Q: What does HSE give for Ag2NiAl3 (P4/mmm)?
A: The volume is 14.8 Å³ per atom.

Task: estimate the MACE-MPA-0 (machine-learned potential) result for Li2ZnSiS2Se2 (C2).
Answer: volume 21.2 Å³ per atom